Calculated properties

## the reaction MoH(Cp)* → MoH* + (Cp)* on Mo(111)
rev-vdW-DF2 results
length of the breaking Mo-C bond in the transition state: 3.19 Å
absolute value of the transition-state imaginary frequency, frozen slab: 101 cm⁻¹
total net Bader charge of the adsorbed species in the TS geometry: -1.17 e
zero-point energy contribution to the forward activation barrier: -0.15 eV